Pb2I3Br (R3m) by r2SCAN+rVV10 → calculated Eg 2.68 eV
H1 Ru1 Sc1 (#51) by r²SCAN → calculated Eg 0.00 eV
ordered Mg0.8Cd0.2O (#12) by HSE06 → calculated Eg 4.43 eV
yttrium oxyselenide (#164) by r²SCAN → calculated Eg 2.59 eV